Computed values

Within DFT-LDA, C4 Ga1 V8 (space group C2/m, no. 12) is found to have a heat of formation of -0.53 eV/atom.
Bi3 La12 Nb1 O28 (space group C2/m, no. 12) was studied in r²SCANh, where its calculated band gap equals 2.98 eV.
Within r2SCAN meta-GGA, Cl48 K7 Pb1 Rb16 Rh8 (space group Cm, no. 8) is found to have a density of 2.77 g/cc, an E_hull (compound itself excluded from the hull) of 25 meV atom⁻¹ and a cohesive energy (E_coh) of 3.27 eV/atom.
Ag1 Ca1 Ge1 (space group P-62m, no. 189) was studied in r2SCAN meta-GGA, where its K0 equals 63 GPa.